First-principles data

## Bi$_{2}$CaMg$_{2}$ (P-3m1)
HSE06+D3 results
computed least direct gap: 1.37 eV
density: 5.98 g/cm³
measured: density = 5.8 g/cm³ (Al2CaSi2 type, direct density measurement)